First-principles data

| Formula | Symmetry | System | Functional | Remark | Result |
|---|---|---|---|---|---|
| BiSb3Se2Te4 | R3m | +1% biaxial strain in the (0001) plane | PET-MAD-S 1.6+D3(BJ) (machine-learned potential) | - | strain energy Es 1.283 meV per atom; mean in-plane stress (negative in compression) 0.649 GPa |
| orthorhombic Ge2CO6 | C222, No. 21 | - | r2SCAN+rVV10 | without LO-TO splitting | maximum zone-center phonon frequency (no LO-TO splitting) 1186 cm^-1 |